- δ-GaSe [P63mc], +2% uniaxial strain along [11-20], other dimensions held: r2SCAN+D3(BJ) mean NN distance 2.446 Å, shortest center-to-vertex distance in the Ga coordination polyhedron 2.433 Å, largest Ga–ligand distance in the first coordination shell 2.472 Å
- hexagonal Sr₂PdAl₃ [P6̄m2, No. 187]: PET-OMat-S (machine-learned potential) bulk modulus 41 GPa
- tetragonal NaLiTeO₄ [I4̄, No. 82]: HSE06+BSE ground-state direct-exciton binding energy 2.669 eV, lowest dipole-allowed exciton energy 3.369 eV
- orthorhombic Sn₂CN₄ [Aea2, No. 41], +2.4% axial strain along [001] at fixed cross-section: DFT (r2SCAN) mean NN distance 1.676 Å, shortest center-to-vertex distance in the N coordination polyhedron 1.214 Å, largest N–ligand distance in the first coordination shell 2.046 Å